ReSTe in I-4m2
functional: r²SCAN
lattice constant a: 7.167 Å
lattice constant c: 10.13 Å

germanium monoselenide, free-standing 2D crystal
functional: PBE
lattice constant a: 3.972 Å
lattice constant b: 4.262 Å
height between the outermost atoms: 2.617 Å